{"formula": "FeB4", "sg": "Pnnm", "case": "Ni substituting for Fe, 1 in 8", "xc": "hybrid DFT (HSE06)", "density of states within about 0.4 eV of the Fermi level [states/eV per atom]": 0.143}